hydroxylated monoclinic ZrO2(-111), with 4.5 bridging OH per nm², recoil ejection of OH from the surface, kick along the outward normal to the group OH as a whole, which has 2 O-Zr bonds to the surface and whose O lies 0.39 Å below the highest atom, 1.33 nm² cell at 0 K, one trajectory after a recoil of 6.595 eV; r2SCAN molecular dynamics (remark: the fragment may still share charge with the slab where its flight was stopped); maximum retarding force on the recoiling OH fragment 2.64 eV/Å; increase in OH height at maximum force F<sub>max</sub> 0.89 angstrom; polar emission angle of OH on clearing the surface 11 deg; tangential translational energy of the OH fragment as it breaks free of the surface 0.06 eV; rotational and vibrational kinetic energy of OH on leaving the surface 0.01 eV; slab kinetic energy as OH clears the surface 0.45 eV
rearranged form of amorphous SiO2 with OH, recoil ejection of OH from the surface, individual trajectory after a 7.304 eV surface-normal kick toward the vacuum on OH as a whole, linked to the slab by 1 O–Si bond, its O located 0.31 Å below the uppermost atom, 1.45 nm² cell at 0 K; r2SCAN molecular dynamics (remark: a learned potential made the glass); maximum retarding force on the recoiling OH fragment 4.80 eV/Å; increase in OH height at maximum force F<sub>max</sub> 0.53 angstrom; polar emission angle of OH on clearing the surface 32 deg; tangential translational energy of the OH fragment as it breaks free of the surface 0.19 eV; rotational and vibrational kinetic energy of OH on leaving the surface 0.00 eV; slab kinetic energy as OH clears the surface 0.38 eV
hydroxylated monoclinic HfO2(-111), with 2.3 terminal OH and 2.3 bridging OH per nm², recoil ejection of OH from the surface, individual trajectory after a 6.542 eV surface-normal kick toward the vacuum on OH as a whole, linked to the slab by 1 O–Hf bond, its O located 0.57 Å below the uppermost atom, 1.31 nm² cell at 0 K; r2SCAN molecular dynamics; maximum retarding force on the recoiling OH fragment 3.09 eV/Å; increase in OH height at maximum force F<sub>max</sub> 0.54 angstrom; polar emission angle of OH on clearing the surface 10 deg; tangential translational energy of the OH fragment as it breaks free of the surface 0.04 eV; rotational and vibrational kinetic energy of OH on leaving the surface 0.01 eV; slab kinetic energy as OH clears the surface 0.23 eV